With ωB97M-V/C-PCM//B3LYP-D4, we obtain for H3PO4(aq) cleavage of Si-O in Si(CH2CH2CF3)(OH)2-OSiH3, a model cluster for a low-k film or a monolayer of silane (3 additional explicit water molecules, 1 M etchant, associative pathway, not the lowest path found) (remark: this method missed its lab check) an activation free energy at 25 °C (largest rise from the reactants or any earlier minimum) of 82.8 kJ mol⁻¹.
Calculations on hydrolysis of the Si–O bond in the SiO2 cluster model Si(OH)2F-OSi(OH)3 by H2O in aqueous solution (1 further explicit water, in pure water, an alternative to the lowest path found, associative path) with DLPNO-CCSD(T)/CBS//B3LYP-D4 plus ωB97M-V/SMD solvation (remark: this method missed its lab check) yield an activation free energy at 25 °C (largest rise from the reactants or any earlier minimum) of 92.6 kJ mol⁻¹.
Calculations on the cleavage of the Si-N bond in Si(NHSiH3)(OH)2-NHSiH3 (Si3N4 cluster model) by aqueous HF in the presence of H3PO4 (1 M pre-complexed etchant, +3 explicit H2O, associative route) with LC-ωPBE-D3(BJ)/SMD//B3LYP-D4 (remark: this method missed its lab check; ωB97M-V's Si-N barriers are far below those from measured etch rates) yield an activation free energy at 25 °C (largest rise from the reactants or any earlier minimum) of 39.6 kJ mol⁻¹ and a log10 of the pseudo-first-order Eyring rate constant per bond in s⁻¹ at 25 °C and 1 mol/L preassociated etchant of 5.9.
Calculations on Si–Ge bond cleavage in Si(GeH3)(SiH3)(OH)-GeH3 (a cluster model of SiGe) by OH⁻ in aqueous solution (microsolvated by 3 extra waters, 1 mol/L etchant, direct reaction without forming an adduct, not the most favorable path found) with ωB97M-V/C-PCM//B3LYP-D4 (remark: this method missed its lab check; ωB97M-V's barriers for Ge and SiGe are far above those from measured etch rates) yield an activation free energy at 25 °C (largest rise from the reactants or any earlier minimum) of 53.3 kJ mol⁻¹.
Calculations on the aqueous cleavage of the Si-C bond of Si(OH)3-CF3 (a cluster model of a low-k film, as made or after a plasma) by HF2⁻ (3 further explicit waters, etchant at 1 mol/L, associative path) with r2SCAN-D4/SMD//B3LYP-D4 (remark: this method missed its lab check) yield an activation free energy at 25 °C (largest rise from the reactants or any earlier minimum) of 67.1 kJ mol⁻¹ and a lg(k/s⁻¹) per bond from Eyring theory at 25 °C and c(etchant) = 1 mol/L of 1.0.
Calculations on the aqueous cleavage of the Si-H bond of Si(OH)3-H by F⁻ with NH4⁺ (3 further explicit waters, etchant at 1 mol/L, its parts already together, associative path) with PBE0-D3(BJ)/SMD//B3LYP-D4 (remark: this method missed its lab check) yield an activation free energy at 25 °C (largest rise from the reactants or any earlier minimum) of 69.8 kJ mol⁻¹ and a log10 of the pseudo-first-order Eyring rate constant per bond in s⁻¹ at 25 °C and 1 mol/L preassociated etchant of 0.6.
Calculations on the aqueous cleavage of the Ge-N bond of Ge(OH)3-NHGeH3 (a cluster model of germanium oxynitride) by H2O2 (keeping its O-O bond) (3 further explicit waters, etchant at 1 mol/L, associative path) with LC-ωPBE-D3(BJ)/SMD//B3LYP-D4 (remark: this method missed its lab check) yield an activation free energy at 25 °C (largest rise from the reactants or any earlier minimum) of 52.6 kJ mol⁻¹ and a lg(k/s⁻¹) per bond from Eyring theory at 25 °C and c(etchant) = 1 mol/L of 3.6.
Calculations on the aqueous oxidation of the Si-Ge bond of Si(GeH3)(SiH3)(OH)-GeH3 (a cluster model of SiGe) by peracetic acid (3 further explicit waters, etchant at 1 mol/L, an alternative to the lowest path found, one-step oxidation) with LC-ωPBE-D3(BJ)/SMD//B3LYP-D4 (remark: this method missed its lab check; a structure keeps a stray imaginary mode; ωB97M-V's barriers for Ge and SiGe are far above those from measured etch rates) yield an activation free energy at 25 °C (largest rise from the reactants or any earlier minimum) of 114.4 kJ mol⁻¹.
With ωB97M-V/SMD//B3LYP-D4, we obtain for the aqueous-phase F⁻ plus NH4⁺ step cleaving the Ge-Ge bond of Ge(GeH3)2(OH)-GeH3 (cluster representation of germanium) (extra explicit H2O: 3, etchant: 1 mol/L, preassociated, pathway: direct, no adduct) (remark: this method missed its lab check; ωB97M-V's barriers for Ge and SiGe are far above those from measured etch rates) an activation free energy at 25 °C (largest rise from the reactants or any earlier minimum) of 130.8 kJ mol⁻¹ and a log10 of the pseudo-first-order Eyring rate constant per bond in s⁻¹ at 25 °C and 1 mol/L preassociated etchant of -10.1.
Calculations on Sn–O bond cleavage in Sn(OH)3-OSn(OH)3 (a cluster model of SnO2) by H3PO4 in aqueous solution (2 additional explicit waters, etchant concentration 1 mol L⁻¹, via initial coordination of the entering ligand to the metal, not the lowest route located) with ωB97M-V/SMD//B3LYP-D4 (remark: this method missed its lab check; the metal has fewer neighbors than in many solids, so may react far more easily than its film; the metal may hold too few waters; ωB97M-V's barriers on metals are below measured ones; forms with a further bridge, which can be much lower, were left out) yield an activation free energy at 25 °C (largest rise from the reactants or any earlier minimum) of 58.2 kJ mol⁻¹.
Calculations on the aqueous cleavage of the Si-Br bond of Si(SiH3)3-Br (a cluster model of silicon after a halogen's etch) by HF2⁻ (1 further explicit water, etchant at 1 mol/L, associative path) with LC-ωPBE-D3(BJ)/SMD//B3LYP-D4 (remark: this method missed its lab check; rough, as its top isn't a saddle; with so few waters the barrier may be far off) yield an activation free energy at 25 °C (largest rise from the reactants or any earlier minimum) of 35.3 kJ mol⁻¹ and a lg(k/s⁻¹) per bond from Eyring theory at 25 °C and c(etchant) = 1 mol/L of 6.6.
With PBE0-D3(BJ)/SMD//B3LYP-D4, we obtain for the aqueous cleavage of the Si-C bond of Si(OH)3-CH3 (a cluster model of a low-k organosilicate) by water (no further explicit waters, etchant at 1 mol/L, direct path with no adduct) (remark: this method missed its lab check) an activation free energy at 25 °C (largest rise from the reactants or any earlier minimum) of 202.5 kJ mol⁻¹ and a common logarithm of the transition-state theory (TST) rate per bond per second in pure water at 25 °C of -22.7.
With LC-ωPBE-D3(BJ)/SMD//B3LYP-D4, we obtain for the aqueous cleavage of the Si-H bond of SiH(GeH3)2-H (a cluster model of SiGe) by water (helped by H3PO4) (3 further explicit waters, etchant at 1 mol/L, direct path with no adduct) (remark: this method missed its lab check) an activation free energy at 25 °C (largest rise from the reactants or any earlier minimum) of 133.9 kJ mol⁻¹ and a lg(k/s⁻¹) per bond from Eyring theory at 25 °C and c(etchant) = 1 mol/L of -10.7.
Calculations on Si(CH3)(OH)2–OSiH3 + H3PO4 (aqueous Si–O cleavage, low-k organosilicate cluster model) (etchant 1 mol dm⁻³, 1 additional explicit solvent water, associative mechanism) with LC-ωPBE-D3(BJ)/SMD//B3LYP-D4 (remark: this method missed its lab check) yield an activation free energy at 25 °C (largest rise from the reactants or any earlier minimum) of 91.4 kJ mol⁻¹ and a lg(k/s⁻¹) per bond from Eyring theory at 25 °C and c(etchant) = 1 mol/L of -3.2.
With LC-ωPBE-D3(BJ)/SMD//B3LYP-D4, we obtain for the aqueous cleavage of the Si-O bond of Si(OH)2F-OSi(OH)3 (a cluster model of SiO2) by HF (2 further explicit waters, etchant at 1 mol/L, an alternative to the lowest path found, associative path) (remark: this method missed its lab check) an activation free energy at 25 °C (largest rise from the reactants or any earlier minimum) of 46.3 kJ mol⁻¹.
Calculations on Ge–Ge bond oxidation in Ge(GeH3)(OH)2-GeH3 (a germanium cluster model) by Br2 in aqueous solution (etchant conc. 1 M, single-step oxidation, 3 added explicit H₂O) with ωB97M-V/SMD//B3LYP-D4 (remark: this method missed its lab check; ωB97M-V's barriers for Ge and SiGe are far above those from measured etch rates) yield an activation free energy at 25 °C (largest rise from the reactants or any earlier minimum) of 84.1 kJ mol⁻¹, a lg(k/s⁻¹) per bond from Eyring theory at 25 °C and c(etchant) = 1 mol/L of -1.9 and a log_10 of the per-bond second-order Eyring rate constant (M⁻¹ s⁻¹) at 25 °C in the dilute limit of -1.9.
With r2SCAN-D4/SMD//B3LYP-D4, we obtain for the aqueous cleavage of the Si-Si bond of SiH2-Si on an edge of a ten-atom cage cut from silicon and capped with H, as on a (100) face (a cluster model of silicon) by HF with H3O⁺ (3 further explicit waters, etchant at 1 mol/L, its parts already together, direct path with no adduct) (remark: this method missed its lab check) an activation free energy at 25 °C (largest rise from the reactants or any earlier minimum) of 131.5 kJ mol⁻¹ and a log10 of the pseudo-first-order Eyring rate constant per bond in s⁻¹ at 25 °C and 1 mol/L preassociated etchant of -10.2.
Calculations on the breaking of the Ge-O bond in a cluster model of SiGe oxide, Ge(OH)F2-OSiH3, on reaction with HCl in the aqueous phase (explicit solvation by 3 extra waters, 1 molar etchant in preassociated form, associative channel, distinct from the lowest channel identified) with ωB97M-V/SMD//B3LYP-D4 (remark: this method missed its lab check) yield an activation free energy at 25 °C (largest rise from the reactants or any earlier minimum) of 50.2 kJ mol⁻¹.
With r2SCAN-D4/SMD//B3LYP-D4, we obtain for the wet-etch step in which aqueous F⁻ together with NH4⁺ breaks the Si-Ge bond of Si(OH)3-GeH3 (cluster model for SiGe) (1 M pre-complexed etchant, +3 explicit H2O, associative route) (remark: this method missed its lab check; ωB97M-V's barriers for Ge and SiGe are far above those from measured etch rates) an activation free energy at 25 °C (largest rise from the reactants or any earlier minimum) of 33.8 kJ mol⁻¹ and a log10 of the pseudo-first-order Eyring rate constant per bond in s⁻¹ at 25 °C and 1 mol/L preassociated etchant of 6.9.
With PBE0-D3(BJ)/SMD//B3LYP-D4, we obtain for Si(OH)3–CH3 + HF (aqueous Si–C cleavage, low-k organosilicate cluster model) (etchant 1 mol dm⁻³, 1 additional explicit solvent water, associative mechanism) (remark: this method missed its lab check) an activation free energy at 25 °C (largest rise from the reactants or any earlier minimum) of 170.8 kJ mol⁻¹ and a lg(k/s⁻¹) per bond from Eyring theory at 25 °C and c(etchant) = 1 mol/L of -17.1.
With LC-ωPBE-D3(BJ)/SMD//B3LYP-D4, we obtain for the oxidative reaction between the ClO⁻ ion and the Si–H bond of Si(GeH3)3–H (model cluster for SiGe) in aqueous medium (stepwise oxidation mechanism, 3 additional explicit waters, etchant concentration 1 mol/L) (remark: this method missed its lab check; only the oxidant's O transfer was searched, and its Cl transfer may be much faster) an activation free energy at 25 °C (largest rise from the reactants or any earlier minimum) of 128.1 kJ mol⁻¹ and a lg(k/s⁻¹) per bond from Eyring theory at 25 °C and c(etchant) = 1 mol/L of -9.6.
With ωB97M-V/SMD//B3LYP-D4, we obtain for the aqueous oxidation of the Si-H bond of SiH2(SiH3)-H (a cluster model of silicon) by peracetic acid (3 further explicit waters, etchant at 1 mol/L, an alternative to the lowest path found, multistep oxidation) (remark: this method missed its lab check) an activation free energy at 25 °C (largest rise from the reactants or any earlier minimum) of 143.2 kJ mol⁻¹.
With ωB97M-V/C-PCM//B3LYP-D4, we obtain for the aqueous oxidation of the Si-H bond of SiF3-H by peracetic acid with HF (3 extra explicit water molecules, etchant 1 M with components pre-complexed, non-lowest alternative, multi-step oxidation) (remark: this method missed its lab check; probably too high, as this functional overestimates saddles with a long O-O bond) an activation free energy at 25 °C (largest rise from the reactants or any earlier minimum) of 88.1 kJ mol⁻¹.
Calculations on the aqueous cleavage of the Sn-O bond of Sn(OH)3-OSn(OH)2CH3 (a cluster model of a tin-oxo resist) by H3PO4 (3 further explicit waters, etchant at 1 mol/L, a path on which the metal first binds the new group) with r2SCAN-D4/SMD//B3LYP-D4 (remark: this method missed its lab check; rough, as its top isn't a saddle; the metal has fewer neighbors than in many solids, so may react far more easily than its film; the metal may hold too few waters; ωB97M-V's barriers on metals are below measured ones; forms with a further bridge, which can be much lower, were left out) yield an activation free energy at 25 °C (largest rise from the reactants or any earlier minimum) of 41.3 kJ mol⁻¹ and a lg(k/s⁻¹) per bond from Eyring theory at 25 °C and c(etchant) = 1 mol/L of 5.6.